TiCrCo4 (F-43m), -2.25% biaxial strain in the (001) plane, other dimensions held by MACE-MPA-0 (machine-learned potential) -> energy relative to the unstrained cell 16.64 meV/atom, mean in-plane stress, positive in tension -10.23 GPa